Computed values

Within DFT-PBEsol, Ca-doped polar orthorhombic Hf₀.₅Zr₀.₅O₂ (Pca2₁) with Ca on 6.25% of cation sites and charge-compensating vacancies on 3.12% of O sites ((001) thin film, in-plane biaxial strain 0%, one Hf₁₅Zr₁₅Ca₂O₆₂ quasirandom supercell, homogeneous ferroelectric switching along the Pbcm path in which O²⁻ penetrates the cation planes) (remark: not checked against measurements) is found to have an activation barrier for ferroelectric switching of 144.6 meV per formula unit, a ΔE(reversed − initial), same dopant site occupancy of 1.1 meV per formula unit and a spontaneous polarization P_s (half the switched charge along c) of 63.9 μC cm⁻².
Within DFT-PBEsol, Ca-substituted wurtzite ZnO (25% cation-site substitution) (uniform switching path through layered-hexagonal, (0001) film, ε_biax = -3%, one quasirandom Zn₃₆Ca₁₂O₄₈ cell) (remark: not checked against measurements) is found to have an activation barrier for ferroelectric switching of 260.8 meV per formula unit, a ΔE(reversed − initial), same dopant site occupancy of 4.9 meV per formula unit and a spontaneous polarization P_s (half the switched charge along c) of 86.5 μC cm⁻².
Within HSE06 on r2SCAN+rVV10 geometries, wurtzite Al₀.₇₅Sc₀.₂₅N doped with Si (6.25% of cation sites), charge-compensated by cation vacancies (2.08% of cation sites) (uniform switching path through layered-hexagonal, (0001) film, ε_biax = +1%, one quasirandom Al₃₂Sc₁₂Si₃N₄₈ cell) (remark: not checked against measurements) is found to have an activation barrier for ferroelectric switching of 226.0 meV per formula unit.
Within DFT (LDA), Pca2₁ ZrO₂ with Ca on 6.25% and W on 6.25% of the cation sites (σ = 0, Zr₂₈Ca₂W₂O₆₄ SQS (one configuration), lowest path found for P reversal of 32 f.u., no constraint on the path) (remark: not checked against measurements) is found to have an activation barrier for ferroelectric switching of 16.9 meV per formula unit.
Within HSE06 on r2SCAN+rVV10 geometries, Ba-doped polar orthorhombic Hf₀.₅Zr₀.₅O₂ (Pca2₁) with Ba on 6.25% of cation sites and charge-compensating vacancies on 3.12% of O sites ((111) thin film, in-plane biaxial strain 0%, one Hf₁₅Zr₁₅Ba₂O₆₂ quasirandom supercell, homogeneous ferroelectric switching along the Pbcm path in which O²⁻ penetrates the cation planes) (remark: not checked against measurements) is found to have an activation barrier for ferroelectric switching of 147.1 meV per formula unit.
Within DFT (r2SCAN), polar orthorhombic (Pca21) Hf₀.₅Zr₀.₅O₂ ((101) layer, 0% biaxial strain, one quasi-random Hf₁₆Zr₁₆O₆₄ structure, lowest polarization-inversion path found with no constraint on the path, 32 formula units) (remark: not checked against measurements) is found to have an activation barrier for ferroelectric switching of 61.7 meV per formula unit.
Within DFT-PBEsol, Sr-doped polar orthorhombic Hf₀.₂₅Zr₀.₇₅O₂ (Pca2₁) with Sr on 3.12% of cation sites and charge-compensating vacancies on 1.56% of O sites (zero pressure, single Zr₂₄Hf₇SrO₆₃ SQS realization, uniform (no nucleation or domain walls) switching via Pbcm with through-plane O displacement past the cations) (remark: not checked against measurements) is found to have an activation barrier for ferroelectric switching of 139.1 meV per formula unit, a ΔE(reversed − initial), same dopant site occupancy of 0.2 meV per formula unit and a spontaneous polarization P_s (half the switched charge along c) of 64.7 μC cm⁻².
Se-substituted polar orthorhombic HfO₂ (Pca2_1) with Se on 1.56% of the anion sites (zero stress, Hf₃₂O₆₃Se supercell, homogeneous polarization switching via the tetragonal phase) was studied in r2SCAN+rVV10 (remark: not checked against measurements; the tetragonal structure is no minimum here, so the path may pass by others), where its activation barrier for ferroelectric switching equals 104.4 meV per formula unit, its ΔE(reversed − initial), same dopant site occupancy equals 0.0 meV per formula unit and its spontaneous polarization P_s (half the switched charge along c) equals 56.0 μC cm⁻².
Within HSE06 on r2SCAN+rVV10 geometries, polar orthorhombic (Pca21) HfO2 with Sr on 6.25% of the cation sites and compensating vacancies on 3.12% of the O sites ((001) film at +2% biaxial strain, one quasi-random Hf30Sr2O62 cell, uniform polarization reversal with oxygen crossing the cation planes, through Pbcm) (remark: not checked against measurements) is found to have an activation barrier for ferroelectric switching of 174.8 meV per formula unit.
Within DFT (r2SCAN), Pca2₁ HfO₂ with Ca on 6.25% and W on 6.25% of the cation sites (zero pressure, single Hf₂₈Ca₂W₂O₆₄ SQS realization, uniform (no nucleation or domain walls) switching via Pbcm with through-plane O displacement past the cations) (remark: not checked against measurements) is found to have an activation barrier for ferroelectric switching of 162.9 meV per formula unit, a ΔE(reversed − initial), same dopant site occupancy of 1.2 meV per formula unit and a spontaneous polarization P_s (half the switched charge along c) of 69.7 μC cm⁻².
Zn-doped polar orthorhombic Hf₀.₅Zr₀.₅O₂ (Pca2₁) with Zn on 3.12% of cation sites and charge-compensating vacancies on 1.56% of O sites ((111) thin film, in-plane biaxial strain 0%, one Zr₁₆Hf₁₅ZnO₆₃ quasirandom supercell, homogeneous ferroelectric switching along the Pbcm path in which O²⁻ penetrates the cation planes) was studied in DFT (r2SCAN) (remark: not checked against measurements), where its activation barrier for ferroelectric switching equals 155.2 meV per formula unit, its ΔE(reversed − initial), same dopant site occupancy equals 0.9 meV per formula unit and its spontaneous polarization P_s (half the switched charge along c) equals 67.9 μC cm⁻².
Within DFT-PBEsol, wurtzite ZnO co-doped with Li (25% of cation sites) and Ga (25% of cation sites) (zero stress, single Zn₂₄Li₁₂Ga₁₂O₄₈ SQS, homogeneous polarization switching via the nonpolar h-BN-like phase) (remark: not checked against measurements) is found to have an activation barrier for ferroelectric switching of 76.7 meV per formula unit, a ΔE(reversed − initial), same dopant site occupancy of 9.0 meV per formula unit and a spontaneous polarization P_s (half the switched charge along c) of 84.7 μC cm⁻².
polar orthorhombic (Pca21) Hf0.5Zr0.5O2 with Ce on 12.5% of the cation sites ((001) film at -2% biaxial strain, one quasi-random Hf14Zr14Ce4O64 cell, lowest unconstrained path found for polarization reversal in 32 formula units) was studied in DFT-PBEsol (remark: not checked against measurements), where its activation barrier for ferroelectric switching equals 27.0 meV per formula unit.
Within r2SCAN+rVV10, polar orthorhombic (Pca21) Hf0.25Zr0.75O2 with Ge on 3.12% of the cation sites (stress-free, one quasi-random Zr24Hf7GeO64 cell, lowest unconstrained path found for polarization reversal in 32 formula units) (remark: not checked against measurements) is found to have an activation barrier for ferroelectric switching of 24.5 meV per formula unit.
wurtzite AlN with Zn on 16.7% of the cation sites and Zr on 16.7% of the cation sites ((0001) film at 0% biaxial strain, one quasi-random Al32Zn8Zr8N48 cell, lowest unconstrained path found for polarization reversal in 48 formula units) was studied in DFT (r2SCAN) (remark: not checked against measurements), where its activation barrier for ferroelectric switching equals 71.1 meV per formula unit.
Within DFT (LDA), polar orthorhombic Hf₀.₅Zr₀.₅O₂ with Ti substituting for 12.5% of the cations ((001) layer, 0% biaxial strain, one quasi-random Hf₁₄Zr₁₄Ti₄O₆₄ structure, lowest polarization-inversion path found with no constraint on the path, 32 formula units) (remark: not checked against measurements) is found to have an activation barrier for ferroelectric switching of 38.4 meV per formula unit.
Within DFT-PBEsol, Zn-substituted wurtzite BeO (41.7% cation-site substitution) (zero stress, single Be₂₈Zn₂₀O₄₈ SQS, homogeneous polarization switching via the nonpolar h-BN-like phase) (remark: not checked against measurements) is found to have an activation barrier for ferroelectric switching of 248.7 meV per formula unit and a ΔE(reversed − initial), same dopant site occupancy of 0.3 meV per formula unit.
wurtzite AlN with Ga on 16.7% of the cation sites and Y on 16.7% of the cation sites (stress-free, one quasi-random Al32Ga8Y8N48 cell, uniform polarization reversal through the layered hexagonal structure) was studied in DFT-PBEsol (remark: not checked against measurements), where its activation barrier for ferroelectric switching equals 220.0 meV per formula unit and its ΔE(reversed − initial), same dopant site occupancy equals 1.1 meV per formula unit.
Within DFT-PBEsol, wurtzite GaN co-doped with Li (12.5% of cation sites) and Ta (12.5% of cation sites) (σ = 0, Ga₃₆Li₆Ta₆N₄₈ SQS (one configuration), lowest path found for P reversal of 48 f.u., no constraint on the path) (remark: not checked against measurements) is found to have an activation barrier for ferroelectric switching of 60.5 meV per formula unit.
wurtzite GaN co-doped with Zn (16.7% of cation sites) and Si (16.7% of cation sites) ((0001) layer, -2% biaxial strain, one quasi-random Ga₃₂Zn₈Si₈N₄₈ structure, lowest polarization-inversion path found with no constraint on the path, 48 formula units) was studied in r2SCAN+rVV10 (remark: not checked against measurements), where its activation barrier for ferroelectric switching equals 121.2 meV per formula unit.
Within DFT (LDA), Pca2₁ ZrO₂ with La on 6.25% and Nb on 6.25% of the cation sites (Zr₂₈La₂Nb₂O₆₄ SQS (one configuration), (001) film strained biaxially by 0%, collective polarization reversal with role reversal of polar and spacer layers) (remark: not checked against measurements) is found to have an activation barrier for ferroelectric switching of 22.0 meV per formula unit, a ΔE(reversed − initial), same dopant site occupancy of -2.9 meV per formula unit and a spontaneous polarization P_s (half the switched charge along c) of 53.9 μC cm⁻².
polar orthorhombic (Pca2_1) Hf₀.₅Zr₀.₅O₂, Al on 3.12% of cation sites, Gd on 3.12% of cation sites, compensating O vacancies on 1.56% of O sites (unstressed, one Hf₁₅Zr₁₅AlGdO₆₃ SQS, uniform polarization inversion, polar → tetragonal → reversed polar) was studied in DFT (r2SCAN) (remark: not checked against measurements), where its activation barrier for ferroelectric switching equals 36.9 meV per formula unit, its ΔE(reversed − initial), same dopant site occupancy equals 12.4 meV per formula unit and its spontaneous polarization P_s (half the switched charge along c) equals 44.7 μC cm⁻².
N-doped Pca2₁ Hf₀.₅Zr₀.₅O₂ with N substituting on 3.12% of the anion sublattice and compensating O vacancies on 1.56% of O sites ((111) thin film, in-plane biaxial strain 0%, one Hf₁₆Zr₁₆O₆₁N₂ quasirandom supercell, homogeneous ferroelectric switching along the Pbcm path in which O²⁻ penetrates the cation planes) was studied in DFT (LDA) (remark: not checked against measurements), where its activation barrier for ferroelectric switching equals 166.1 meV per formula unit, its ΔE(reversed − initial), same dopant site occupancy equals 16.9 meV per formula unit and its spontaneous polarization P_s (half the switched charge along c) equals 67.1 μC cm⁻².
In-substituted wurtzite GaN (16.7% cation-site substitution) ((0001) layer, +3% biaxial strain, one quasi-random Ga₄₀In₈N₄₈ structure, lowest polarization-inversion path found with no constraint on the path, 48 formula units) was studied in DFT-PBEsol (remark: not checked against measurements), where its activation barrier for ferroelectric switching equals 94.3 meV per formula unit.